According to r2SCAN+rVV10//rev-vdW-DF2, the reaction P2* → 2 P* on Si-terminated C54-TiSi2(111) (remark: not checked against measurements) has a ΔrE for separately adsorbed species of -0.24 eV.